Formula, Symmetry, Theory, Electron density of states mass [m_e], Effective density of conduction states at 300 K [per cm³], Distance to the next conduction band [eV], Hole mass [m_e], Hole density of states mass [m_e], Effective density of valence states at 300 K [per cm³]
LiCuGa2Te4, I-4, r2SCAN+rVV10, 0.44, 7.4e+18, 0.35, 0.57, 0.70, 1.5e+19
Li4OCl2, I4/mmm, r²SCAN, 0.55, 1e+19, 1.48, 3.8, 9.3, 7.2e+20